First-principles data

According to r2SCAN+rVV10, a single Au adatom at a close-packed step on vicinal Cu(100) (remark: this method missed its lab check on metal adatoms) has an adsorption energy at the step's foot, from the free atom (negative if bound) of -4.151 eV.
At the GGA-PBEsol level, a single Rh adatom at a step running parallel to the close-packed rows of Rh(100) (remark: the same calculation in r2SCAN+rVV10 missed its lab check on metal adatoms) shows an adsorption energy at the step's foot, from the free atom (negative if bound) of -6.296 eV.
According to r2SCAN+rVV10, a single Cu adatom at a B step (with a triangular microfacet) of fcc Co(111) (remark: this method missed its lab check on metal adatoms) has an adsorption energy at the step's foot, from the free atom (negative if bound) of -3.964 eV.